At the optB88-vdW level, SrFeSn2Ge (space group I4mm) shows a density of electronic states g(E) within roughly 0.2 eV on either side of the Fermi level of 0.788 states/eV per atom, a spin polarization near the Fermi level of -41.55 % and a largest single-site spin moment (m_max) of 1.355 μ_B.
According to DFT-PBEsol, InAsO4 (space group P21/c) has a theoretical Eg^dir of 0.540 eV.
At the DFT (r2SCAN) level, Ni3Cu7 (space group C2/m) shows a mean atomic volume of 11.1 Å3/atom.
According to DFT (r2SCAN), Sr4AgCu3 (space group Pmm2) has a mean atomic volume of 29.2 Å3/atom.
According to HSE12s, Pd4In3 (space group R-3) (+2.25% strain applied along the [1-100] axis) has a theoretical band gap Eg of 0.00 eV.
At the DFT (r2SCAN) level, Cu4ZnHgSn2Se6Te2 (space group Cm) (+3% uniaxial strain along [010], other dimensions held) shows a nearest-neighbor distance averaged over all atoms of 2.503 Å, a shortest bond length from Sn to its first coordination sphere of 2.587 Å and a distance from Sn to its farthest first-shell neighbor of 2.811 Å.
At the r2SCAN+D3(BJ) level, ordered Ti0.75Zr0.25S0.75Se1.25 (space group Cm) shows a mean bond length between the Ti site and its 6 nearest neighbours of 2.514 Å.
According to DFT (r2SCAN), Cu2PbTe3 (space group Imm2) has a mean atomic volume of 29.8 Å3/atom.
At the HSEsol level, PtNi7B4 (space group Cmm2) shows a density of electronic states g(E) within roughly 0.4 eV on either side of the Fermi level of 0.366 states/eV per atom.
At the hybrid DFT (HSE06) level, CoPS (space group P213) shows a formation energy per atom of -0.60 eV per atom.
At the B1WC level, SrAsH (space group R3m) shows a theoretical band gap Eg of 1.41 eV.
According to DFT (r2SCAN), M'-LuTaO4 (space group P2/c) (-1% biaxial strain in the (100) plane) has a distance from Lu to its farthest first-shell neighbor of 2.486 Å and a strain perpendicular to the (100) plane of 0.622 %.
At the LAK level, SrAuAs (space group P-6m2) (+0.8% isotropic strain within the (0001) plane) shows a density of electronic states g(E) within roughly 0.2 eV on either side of the Fermi level of 0.031 states/eV per atom.
At the DFT (LDA) level, Ca2RuBiO6 (space group C2/m) (remark: doubtful) shows a formation energy per atom of -2.29 eV per atom.
At the DFT (LDA) level, BiTiO3 (space group P63/mmc) shows a theoretical band gap Eg of 0.00 eV.
According to LAK, Mg5HgS4Se2 (space group P3m1) has a theoretical Eg^dir of 1.887 eV.